According to r2SCAN+rVV10, In2GaAsP2 (Cc) has an excess enthalpy over a mechanical mixture of Cc Ga3AsP2 and Cc In3AsP2 of 11.48 meV/atom.